Computed values

Formula	Case	Method	Remark	Core-level F 1s binding-energy shift (relative to F bonded to C in gaseous Hhfac, 1.35 Å from its heavy neighbour) [eV]
hydroxylated (0001) surface of α-Al2O3 with a bridging OH density of 15.3 nm⁻²	F atom (in C5HF6O2, which has no bond to the surface; bonded to C; one of 6 alike) of reacted hexafluoroacetylacetone (enol) (split into C5HF6O2 (with no bond to the surface) and H (on O)), coverage 0.73 per nm²	PBEsol ΔSCF on r2SCAN+rVV10 geometries	not checked against measurements; other products may be lower	-1.91